First-principles data

We ran transition-state theory on ωB97M-V//r2SCAN+rVV10 on the reaction Ru(tmm)(CO)3 → Ru(tmm)(CO)2* + CO (Ru(tmm)(CO)3 = tricarbonyl(trimethylenemethane)ruthenium) at a full inhibitor layer of acetylacetone (enol) (bound by Hacac + OH* → C5H7O2* + H2O; 3.6 per nm²), less one molecule per cell, on amorphous Al2O3 with 7.2 OH/nm² (1.11 nm² slab cell, gas phase at 10 Pa) (remark: not checked against measurements; an unconfirmed saddle; one patch of a glass that a learned potential made; the slab has a lower form; with estimated vibrations) and found that its log10(net TOF / s⁻¹) at 150 °C, without competing reactions is -17.5, its log10(net TOF / s⁻¹) at 250 °C, without competing reactions is -14.2 and its log10(net TOF / s⁻¹) at 350 °C, without competing reactions is -11.9.
When the gas-phase reaction Si3H8 → SiH3SiSiH3 + H2 is calculated with CCSD(T)//PBE0-D3(BJ) (remark: not checked against measurements), the Δ_rH(298 K) is 226.9 kJ/mol.